tetragonal P42/nmc HfO2 co-doped with Al on 3.12% of cation sites and H on 1.56% of anion sites, zero stress, one Hf31AlO63H special quasirandom structure (SQS) | DFT (LDA) (remark: not checked against measurements; the tetragonal cell is distorted, and is tetragonal only on average) | ε∞ (mean) 5.10
tetragonal P42/nmc HfO2 containing 12.5 Y atoms per 100 cation sites and 3.12 compensating vacancies per 100 O sites (dopants successively filling adjacent cation sheets normal to the polar phase's [010] direction), no applied stress or strain, modeled with a Hf28Y4O62 cell | DFT (LDA) (remark: not checked against measurements; the tetragonal cell is distorted, and is tetragonal only on average) | ε∞ (mean) 5.04
t-phase HfO2 (space group P42/nmc) with 6.25 cation% Mg and 6.25 cation% Mo, zero stress, one Hf28Mg2Mo2O64 special quasirandom structure (SQS) | DFT (LDA) (remark: not checked against measurements; the tetragonal cell is distorted, and is tetragonal only on average) | ε∞ (mean) 5.34
monoclinic P21/c Hf0.5Zr0.5O2 co-doped with Ba (3.12%) and Ta (6.25%) on the cation sublattice, zero stress, one Zr15Hf14Ta2BaO64 special quasirandom structure (SQS) | DFT-r2SCAN (remark: not checked against measurements) | ε∞ (mean) 4.77
Sr,Nb-codoped polar orthorhombic ZrO2 (Pca2₁) with 6.25% Sr and 12.5% Nb on the cation sites, zero stress, one Zr26Nb4Sr2O64 special quasirandom structure (SQS) | DFT-PBEsol (remark: not checked against measurements) | ε∞ (mean) 5.63
polar orthorhombic (Pca21) HfO2 with La on 3.12% of the cation sites and H on 1.56% of the anion sites, zero stress, one Hf31LaO63H special quasirandom structure (SQS) | r2SCAN+rVV10 (remark: not checked against measurements) | ε∞ (mean) 4.74
polar orthorhombic (Pca21) HfO2 with Sc on 6.25% of the cation sites and Mo on 3.12% of the cation sites, stress-free, one quasi-random Hf29Sc2MoO64 cell | DFT-PBEsol (remark: not checked against measurements) | ε∞ (mean) 5.30
polar orthorhombic (Pca21) Hf0.5Zr0.5O2 with La on 3.12% of the cation sites and H on 1.56% of the anion sites, zero stress, one Zr16Hf15LaO63H special quasirandom structure (SQS) | DFT-PBEsol (remark: not checked against measurements) | ε∞ (mean) 5.34
monoclinic P21/c polymorph of HfO2 doped with lanthanum (12.5% of metal sites, each cation plane normal to the polar phase's b axis filled before the adjacent one is started) and compensated by oxygen vacancies (3.12% of oxygen sites), no applied stress or strain, modeled with a Hf28La4O62 cell | DFT-r2SCAN (remark: not checked against measurements) | ε∞ (mean) 4.51
Ba,Ta-codoped polar orthorhombic HfO2 (Pca2₁) with 6.25% Ba and 12.5% Ta on the cation sites, zero stress, one Hf26Ta4Ba2O64 special quasirandom structure (SQS) | DFT-r2SCAN (remark: not checked against measurements) | ε∞ (mean) 4.83
monoclinic (P21/c) HfO2 with Al on 12.5% of the cation sites and Mo on 6.25% of the cation sites, stress-free, one quasi-random Hf26Al4Mo2O64 cell | DFT (LDA) (remark: not checked against measurements) | ε∞ (mean) 5.12
tetragonal (P42/nmc) ZrO2 with Sr on 3.12% of the cation sites, compensating vacancies on 1.56% of the O sites and uncompensated vacancies on 3.12% of the O sites, stress-free, one quasi-random Zr31SrO61 cell | DFT-HSE06 (remark: not checked against measurements; the tetragonal cell is distorted, and is tetragonal only on average) | ε∞ (mean) 4.98
vacancy-compensated Mg-doped Pca2₁ Hf0.75Zr0.25O2, Mg on 3.12% of cation sites and vacancies on 1.56% of O sites, zero stress, one Hf23Zr8MgO63 special quasirandom structure (SQS) | DFT-r2SCAN (remark: not checked against measurements) | ε∞ (mean) 4.72